DFT results

Ag2GeTe4 (I-42m) by r2SCAN+rVV10 → field gradient Vzz (Ag) -3.50 ×10²¹ V/m², field gradient's asymmetry (Ag) 0.00, field gradient Vzz (Ge) -0.04 ×10²¹ V/m², field gradient's asymmetry (Ge) 0.00, quadrupole coupling size (Ge) 0.204 MHz, highest NQR line (Ge) 0.034 MHz
AuGeBi (C2) by r2SCAN+rVV10 → electrons per atom (filled shells, Bi 6s) 1.8, band centre from the Fermi level (filled shells, Bi 6s) -11.02 eV, electrons per atom (filled shells, Bi 6p) 3.2, band centre from the Fermi level (filled shells, Bi 6p) -2.85 eV